First-principles data

When tungsten triselenide (space group P6/mmm, No. 191) is calculated with rev-vdW-DF2 (remark: doubtful), the total-energy difference E − E_P-421m is 179.5 meV per atom. When tetragonal WO3 (space group P4/ncc) is calculated with DFT (PBEsol) (remark: doubtful: it includes the strain energy of another functional's geometry), the total-energy difference E − E_P-421m is 3.94 meV per atom.